When a (010) slab of intermetallic V$_5$Ni [Cmmm, orthorhombic] (12.0 Å thin film) is calculated with DFT-HSE06, the calculated band gap E$_g$ is 0.0 eV.

We ran HSE03 on a (010) slab of TbH$_2$O$_2$Cl [P2$_1$/m, monoclinic] (5.4 Å thin film) (remark: not the ground state) and found that its calculated band gap E$_g$ is 5.0 eV.